Simulation summary

We ran GGA-PBEsol on rhombohedral Au3 K3 Sb2 in R3̄m and found that its formation energy is -0.42 eV/atom.
When tetragonal Mo2 Ta1 Ti2 in I4/mmm is calculated with r²SCAN+rVV10, the formation energy is -0.08 eV/atom.
We ran r²SCAN on tetragonal Mn2 Rh1 Ti3 in P4/mmm and found that its formation energy is -0.42 eV/atom.
We ran r²SCAN+rVV10 on monoclinic C3 Ca2 in C2/m and found that its formation energy is -0.30 eV/atom.